First-principles data

| Compound | Symmetry | Case | Method | Remark | Result |
|---|---|---|---|---|---|
| TaPt4Be3 | No. 123 | - | r²SCAN | - | Ta-site Vzz 1.94 ×10²¹ V/m²; unsigned quadrupole coupling constant (QCC) of Ta 149 MHz; position of the highest-frequency peak in the tantalum NQR spectrum 31.9 MHz |
| Cr2MnAl | No. 71 | - | r²SCAN | elastically unstable | C44 -18.4 GPa |
| Mg2IrPd | No. 123 | - | r²SCAN | - | unsigned quadrupole coupling constant (QCC) of Ir 187 MHz; position of the highest-frequency peak in the iridium NQR spectrum 93.7 MHz |
| Y2IrSb | No. 38 | 193Ir Mössbauer effect | r²SCAN | - | electric quadrupole splitting at the iridium nucleus 3.84 mm/s; Ir-site Vzz 24.7 ×10²¹ V/m²; asymmetry parameter of the electric field gradient at Ir 0.23 |